8H-SiC / r²SCAN / peak electromechanical coupling k² of the shear thickness mode: 0.0 % / highest e31,f under substrate clamping: 0.03 C/m² / energy harvesting figure of merit in the optimum orientation: 0 GPa
ZnIn₂SnO₆ in #146 / r²SCAN / peak electromechanical coupling k² of the shear thickness mode: 1.9 % / highest e31,f under substrate clamping: 0.44 C/m² / energy harvesting figure of merit in the optimum orientation: 1.8 GPa
Ca₃Ti₂O₇ in #44 / r²SCAN / peak electromechanical coupling k² of the shear thickness mode: 25.2 % / highest e31,f under substrate clamping: 4.43 C/m² / energy harvesting figure of merit in the optimum orientation: 24.3 GPa
TiAuIn in #216 / r²SCAN / peak electromechanical coupling k² of the shear thickness mode: 0.1 % / highest e31,f under substrate clamping: 0.12 C/m² / energy harvesting figure of merit in the optimum orientation: 0.06 GPa